Within DD-PBE0 on HSE06 geometries, Ga on Al's site next to a vacancy of O in alpha-Al2O3 (R-3c) (charge -1, spin 1/2, about C1 symmetry, nucleus: O with 4 Al at 1.85 to 2.02 Å, 2.96 Å from the atom with the most spin) is found to have an isotropic ¹⁷O hyperfine coupling a of -43.6 MHz, an axial ¹⁷O hyperfine coupling b (A∥ = a + 2b) of -5.83 MHz, a quadrupole coupling eQVzz/h of ¹⁷O of 2.78 MHz and a net spin on the atom (in its Voronoi cell) of 0.045 electrons. Within DD-r2SCAN, the (Mg_Si–B_C) defect complex in 4H-carborundum (on the hexagonal site of Si and the quasi-cubic site of C, net spin 2 μB at charge +1 and 1 μB at charge 0, in a metastable form at charge +1) (remark: one charge is never the lowest (negative U); such values missed their lab check) is found to have a relaxation energy (charge +1, from the geometry of charge 0) of 0.29 eV, a Huang Rhys factor (charge +1, from the geometry of charge 0) of 4.5, an effective phonon energy (charge +1, along the +1/0 configuration coordinate) of 52 meV, a relaxation energy (charge 0, from the geometry of charge +1) of 0.34 eV, a Huang Rhys factor (charge 0, from the geometry of charge +1) of 4.9 and an effective phonon energy (charge 0, along the +1/0 configuration coordinate) of 61 meV. Within rev-vdW-DF2, the CHC + O → C2 + OH reaction with all species adsorbed on Ir(100) is found to have a C-H distance in the transition state (breaking bond) of 1.36 Å, a H-O distance in the transition state (forming bond) of 1.29 Å, a magnitude of the transition state's imaginary frequency (rigid slab) of 1507 cm-1, a net Bader charge on the adsorbate in the transition state of -1.14 e and a zero-point correction to the forward barrier of -0.14 eV. AlH3(N(CH3)3) adsorbed on Al-terminated RuAl(100) precovered with 1.9 chd per nm² (1.61 nm² cell, chd: 1,3-cyclohexadiene) was studied in optB88-vdW//rev-vdW-DF2 (remark: the same calculation in rev-vdW-DF2 missed its lab check on clean surfaces), where its adsorption energy (negative if bound) equals -2.32 eV. Within LAK on r2SCAN geometries, an O atom (bonded to 1 Ga and 2 Zn; 3.76 Å from the defect) at interstitial H (charge -1; as H on metal; nearest metals Zn at 1.7 Å, Ga at 1.8 Å, Zn at 3.1 Å, Zn at 3.2 Å and Ga at 3.2 Å) in a-Ga-Zn-O (cation ratio Ga:Zn = 1:1) (remark: such values missed their lab check; a learned potential made the glass; usually not the lowest form at this charge) is found to have a quadrupole coupling C_Q of ¹⁷O of 3.97 MHz. Within r2SCAN ΔSCF on HSE06 geometries, a Si atom (bonded to 2 O at 1.70 to 1.72 Å and 2 Si at 2.34 to 2.36 Å; 4.4 Å from the defect's centre; 0.6 Å into the Si from the interface) at interstitial H (charge +1; 1.5 Å into the amorphous Al2O3 from the interface) in a stack of Si(001)–Al2O3 interface (remark: atoms' shifts narrowly missed their lab check; one small model of the interface; the frozen core made Si's shifts 12% too large in test molecules) is found to have a core-level Si 2p binding-energy shift (relative to the mean line inside the Si without the defect) of 2.48 eV. The etch step (*Si)2(*SiH)CH + H(g) → (*Si)(*SiH)CH2 + *Si• (H• breaking the C-Si back bond, from the C side; C in place of the reacting Si atom) on (100) silicon with a 2×1 dimer reconstruction and every dimer atom singly H-terminated (1.18 nm² cell) was studied in r2SCAN+rVV10, where its change in the cell's outward dipole (after the step, with any gaseous product gone, from the surface before the step) equals 0.01 e Å. the gas-phase reaction e + Mn(CF3)(CO)5 → CF3⁺ + Mn(CO)5 + 2e was studied in r2SCAN-D4//ωB97X-D3(BJ) (remark: not checked against measurements), where its thermochemical threshold energy at 0 K equals 11.34 eV. Within DFT-PBEsol, Ce-substituted wurtzite ZnO (cation-site fraction 2.08%) with compensating cation vacancies (cation-site fraction 2.08%) (stress-free, one quasi-random Zn46CeO48 cell, single domain) (remark: the same calculation in r2SCAN+rVV10 missed its lab check) is found to have a piezoelectric constant d33 of 11.5 pm/V, a piezoelectric constant d31 of -5.6 pm/V, a piezoelectric constant d15 of -12.1 pm/V and a piezoelectric constant d33,f of a clamped film (along c) of 6.20 pm/V. Within DFT-r2SCAN, an O atom (bonded to 3 Ga; 1.94 Å from the defect) at an O vacancy with one H 2.9 Å away (charge -1; as H on metal; the missing O was bonded to 3 Ga; the metals nearest to the vacant site are Ga at 1.6 Å, Ga at 1.6 Å, Ga at 2.1 Å, Ga at 3.4 Å and Ga at 3.4 Å) in a-Ga-Zn-O (cation ratio Ga:Zn = 5:1) (remark: such values missed their lab check; a learned potential made the glass; metals trap two of the electrons) is found to have a quadrupole coupling C_Q of ¹⁷O of 3.98 MHz and a field-gradient asymmetry η of 0.76. Within r2SCAN with HSE06 band edges, Ti_i in silicon carbodiimide nitride (Aea2, no. 41) (remark: a lower state may be missing) is found to have a zero phonon line (electron capture at charge +1) of 3.09 eV, a relaxation energy (electron capture at charge +1) of 1.72 eV, a mean phonon energy (electron capture at charge +1) of 52 meV, a lower bound on the Huang Rhys factor (electron capture at charge +1) of 33.2, a classical barrier to nonradiative capture (electron capture at charge +1) of 0.27 eV and an emission width at 300 K (electron capture at charge +1) of 0.81 eV. W on Ga's site in zinc-blende GaP (F-43m) (charge -1) was studied in DFT-r2SCAN (remark: such values missed their lab check, which had only other elements; one k-point can split like atoms by about 0.3 eV), where its initial-state P 2p binding-energy shift from the perfect crystal (mean over 4 atoms 2.3 Å from the defect's centre) equals -0.52 eV, its initial-state Ga 2p binding-energy shift from the perfect crystal (mean over 3 atoms 3.8 Å from the defect's centre) equals -0.37 eV and its initial-state Ga 2p binding-energy shift from the perfect crystal (mean over 8 atoms 3.9 Å from the defect's centre) equals -0.38 eV. Ge,Ce-codoped polar orthorhombic Hf0.5Zr0.5O2 (Pca2₁) with 6.25% Ge and 6.25% Ce on the cation sites (stress-free, one quasi-random Hf14Zr14Ge2Ce2O64 cell) was studied in r2SCAN+rVV10 (remark: not checked against measurements; uncertain, as one strain is very soft), where its Hill bulk modulus equals 193 GPa and its Hill shear modulus equals 91 GPa. Y_Ru in Ru2Al3 (I4/mmm, no. 139) was studied in DFT-r2SCAN (remark: not checked against measurements), where its solution energy (against bulk Y and bulk Ru) equals 2.85 eV. W_Hf in polar orthorhombic hafnium(IV) oxide (Pca2_1, no. 29) (net spin 2 μB at charge -2 and 1 μB at charge -3) was studied in HISS (remark: one charge is never the lowest (negative U); such values missed their lab check), where its emission width at 0 K (hole capture at charge -3) equals 0.43 eV. Within r2SCAN+rVV10, one H2O molecule in amorphous MgAl2O4 (at one cell's lowest site, centred 2.18 Å from the nearest atom of the undisturbed glass, closest contact H to O 1.65 Å, at rest) (remark: a learned potential made the glass; bonds of the glass change; for the intact gas, which may also react with the glass) is found to have a harmonic wavenumber of the guest with the glass held still (highest mode) of 3660 cm-1, a harmonic wavenumber of the guest with the glass held still (2nd highest mode) of 2980 cm-1, a harmonic wavenumber of the guest with the glass held still (3rd highest mode) of 1620 cm-1, a harmonic wavenumber of the guest with the glass held still (4th highest mode) of 950 cm-1, a harmonic wavenumber of the guest with the glass held still (5th highest mode) of 710 cm-1 and a harmonic wavenumber of the guest with the glass held still (6th highest mode) of 630 cm-1. Within HSE06 on r2SCAN geometries, an In atom (bonded to 5 O and 1 H; to 6 O without the defect; 2.07 Å from the defect) at an O vacancy holding one H (charge -1; as H on metal; the missing O was bonded to 3 In; nearest metals In at 2.1 Å, In at 2.2 Å, In at 2.3 Å, Zn at 3.1 Å and Zn at 3.2 Å) in a-In-Zn-O (cation ratio In:Zn = 1:1) (remark: such values missed their lab check, which had only other elements; a learned potential made the glass; it may ionize in a larger cell; metals trap two of the electrons, and in HSE06 such forms are almost never as stable as charge +1; the sign means little, as η is near 1) is found to have a quadrupole coupling C_Q of ¹¹⁵In of -131 MHz. a BaTiO3-based perovskite alloy with 1 La on the Ba sublattice and 1 Al on the Ti sublattice per 8 formula units (one quasi-random cell, stress-free, space group R3m, pseudocubic axes a ≤ b ≤ c) was studied in r2SCAN+rVV10 (remark: not checked against measurements), where its lattice constant a equals 3.970 Å, its lattice constant b equals 3.970 Å, its lattice constant c equals 3.970 Å, its volume per formula unit equals 62.58 Å³ and its mean bond angle at the anions that join octahedra equals 174.6 degrees. An F atom (bonded to As of the surface) of reacted ClF3 (split into Cl (on As), F (on As) and 2 × F (on Ga)) on bare (110) face of GaAs (coverage 0.74 per nm²) was studied in r2SCAN+rVV10 (remark: other products may be lower), where its bond length F-As (to the surface) equals 1.78 Å and its height above the adsorbate-free surface's top heavy atom equals 2.8 Å. Within PBE0-D3(BJ)//ωB97X-D3(BJ), the reactant complex of the gas-phase abstraction Al(CH3)2Cl + NH2 → Al(CH2)(CH3)Cl + NH3 (doublet) (remark: not checked against measurements) is found to have an enthalpy at 298 K relative to the separated reactants of -130.1 kJ/mol. Within harmonic transition-state theory on rev-vdW-DF2, the reaction Cu(dmap)2* → Cu(CH3N(CH3)CH2CH(CH2)O)(dmap)* + H* on Al-terminated θ-CuAl2(001) (dmap: 1-dimethylamino-2-propoxide) (remark: this method missed its lab check on barriers; a bond is so stretched that an adsorbate may be little more than its pieces) is found to have a log10 of the forward rate constant in s⁻¹ (200 °C) of -4.5, a log10 of the forward rate constant in s⁻¹ (300 °C) of -1.4 and a log10 of the forward rate constant in s⁻¹ (400 °C) of 0.8. Within rev-vdW-DF2, the formation of AlCl2* and Cl* from AlCl3* on the Al/Sc-terminated Al3Sc(111) slab with Al preadsorbed at an areal density of 16.4 nm⁻² (1.16 nm² cell) (remark: this method missed its lab check on clean surfaces' barriers; the surface itself rearranges; further bonds break past the saddle) is found to have an energy of the transition state relative to the gas-phase reactant of -1.34 eV and an energy of the transition state less that on the clean surface, both relative to the gas of 0.38 eV. Within r2SCAN+rVV10, the band of the Si-O stretch of O bonded to Ga and Si (one mode per cell) at the reacting site after the step O-SiH2(NHtBu)* + H2O → O-SiH2(OH)* + tBuNH2 (earlier: SiH2(NHtBu)2 binds at O-H and loses NHtBu as tBuNH2) on OH-terminated amorphous InGaZnO4 (6.9 OH nm⁻²) (1.2 nm² cell) (remark: such values missed their lab check in r2SCAN+rVV10; one small patch, and a learned potential made the glass; the product may have lower forms) is found to have a harmonic wavenumber of 1019 cm-1 and a harmonic wavenumber with D in place of H of 1009 cm-1. a bilayer of GaSe-type Ga2SSe (Se-Ga-Ga-S from the bottom) on GaS sliding from AbbA BccB to AbbA CaaC stacking (sites lettered from the bottom, anions in capitals, strained to a common lattice) was studied in r2SCAN+rVV10 (remark: not checked against measurements), where its lattice constant equals 3.618 Å, its biaxial strain of the GaS layer equals 1.18 %, its biaxial strain of the GaSe-type Ga2SSe (Se-Ga-Ga-S from the bottom) layer equals -1.25 %, its magnitude of the electrostatic potential step across a lone GaSe-type Ga2SSe layer on this lattice equals 0.214 V, its change in the electrostatic potential step (vacuum above minus below) equals 26.0 mV and its switchable 2D polarization (half the magnitude of the change in the vertical dipole per area) equals 0.115 pC/m. Within DFT-r2SCAN, an O atom (bonded to 2 Ga and 2 Zn; 2.90 Å from the defect) at interstitial H (charge -1; as H on metal; nearest metals Zn at 1.6 Å, In at 2.2 Å, Zn at 2.6 Å, Ga at 2.7 Å and Ga at 3.1 Å) in amorphous InGaZnO_x (In/Ga/Zn molar ratio 1/3/6) (remark: not checked against measurements; a learned potential made the glass; usually not the lowest form at this charge; includes a lasting rearrangement of the glass; without the cell's charged background, about 0.2 eV higher per unit of positive charge; with the core hole its sign may differ) is found to have an initial-state O 1s binding-energy shift (relative to its element's mean in the defect-free film) of 0.55 eV and an initial-state O 1s binding-energy shift (relative to the same atom without the defect) of 0.06 eV. Within DFT-r2SCAN, an extra Mg atom in amorphous silicon oxycarbide with 9% C and no H (Fermi level at mid-gap) (remark: not checked against measurements; the glass is a bond-switching model; no lower charge was tried) is found to have a most stable charge state of 0.00 e. Within ωB97X-D3(BJ), gaseous TiCl3(hmds)⁺ (doublet, cation of: (bis(trimethylsilyl)amido)trichlorotitanium) is found to have a Hirshfeld charge on the Ti atom of 0.50 e, a least positive Hirshfeld charge on one Cl atom of -0.04 e, a most positive Hirshfeld charge on one Cl atom of -0.03 e, a Hirshfeld charge on the bis(trimethylsilyl)amido ligand of 0.60 e, a Hirshfeld spin population on the Ti atom of 0.02 and a lowest Hirshfeld spin population on one Cl atom of 0.00. Within DFT-r2SCAN, a Ga dangling bond (backed by two As and one O) near the interface of Al2O3 on Ga-terminated GaAs(001) (0.8 Å into the GaAs from interface 1, the upper cation-terminated (001) face of GaAs against Al2O3, total charge 0, reaction: among the atoms of Ga-H + H′2, a step that breaks Al-H and H-H and forms Ga-H and H-H) (remark: one path at one site in one model; a more direct path may be much lower; a doubtful saddle; no saddle lies above both ends; not checked against measurements) is found to have a reverse barrier of 1.02 eV. Cr migration by the vacancy mechanism in Ni2Al3 (P-3m1) (on Ni's site, paired with a vacancy of Ni) was studied in DFT-r2SCAN (remark: not checked against measurements; an upper bound; activation energies built on it missed their lab check), where its migration barrier (within the (001) plane) equals 2.62 eV, its upper bound on the migration barrier (in all three dimensions) equals 2.75 eV and its top of the highest hop in which the guest moves (above the lowest guest-vacancy pair) equals 2.10 eV. Within r2SCAN-D4//ωB97X-D3(BJ), the gas-phase dissociative electron attachment e⁻ + BMe2(acac) → BMe2 + acac⁻ (acac: acetylacetonato) (remark: not checked against measurements) is found to have a thermochemical threshold energy at 0 K of 2.67 eV. The (O_N–C_N) defect complex in h-boron nitride (at the measured lattice, charge +1, spin 1/2, about Cs symmetry, nucleus: N with 3 B at 1.40 to 1.48 Å, 2.53 Å from the atom with the most spin) was studied in DFT-HSE06, where its principal ¹⁴N hyperfine value (smallest in size) equals -0.69 MHz, its principal ¹⁴N hyperfine value (middle in size) equals -1.28 MHz, its principal ¹⁴N hyperfine value (largest in size) equals 6.57 MHz and its core-polarization part of the isotropic ¹⁴N hyperfine coupling equals -2.55 MHz. Within ωB97M-V/SMD//B3LYP-D4, the aqueous cleavage of the In-O bond of In(OH)2(H2O)-OIn(OH)2(H2O) (a cluster model of In2O3) by acid hydrolysis with H3O⁺ (3 further explicit waters, etchant at 1 mol/L, hydrolysis) (remark: this method missed its lab check; includes the metal's uptake of water; the metal may hold too few waters; forms with a further bridge, which can be much lower, were left out) is found to have a Gibbs energy of the reactant complex relative to the separated reactants (25 °C) of -96.7 kJ/mol, a Gibbs energy of the transition state relative to the separated reactants (In-O breaks, 25 °C) of -52.9 kJ/mol and a Gibbs energy of the product complex relative to the separated reactants (25 °C) of -69.4 kJ/mol.